| Crystal | Case | Method | Remark | ¹⁷O quadrupole coupling constant (C_Q) [MHz] | Asymmetry parameter of the nuclear quadrupole interaction |
|---|---|---|---|---|---|
| amorphous InGaZnO4 (cooled at 270 K/ps) | O atom (bonded to 2 In and 1 Ga; 3.88 Å from the defect) at interstitial H (charge -1; as a hydroxyl; nearest metals Ga at 2.4 Å, In at 2.5 Å, Zn at 2.6 Å, In at 2.7 Å and Zn at 2.7 Å) | r2SCAN | such values missed their lab check; a learned potential made the glass; it may ionize in a larger cell; metals trap two of the electrons, and in HSE06 such forms are almost never as stable as charge +1; includes a lasting rearrangement of the glass | 5.38 | 0.67 |